## PdAu in R-3m, No. 166, Pt(Au) defect, -0.5% biaxial strain in the (0001) plane (cubic {111}), 1 in 16 substituted
PBEsol results
a: 2.818 Å
unit-cell edge length c: 13.68 Å
average distance from the dopant site to its 12 nearest neighbors: 2.795 Å
volumetric strain based on volume per atom: -0.152 %